Computed values

With r²SCAN, we obtain for tetragonal Au3Zr (space group I4/mmm, No. 139) a formation energy of -0.49 eV per atom.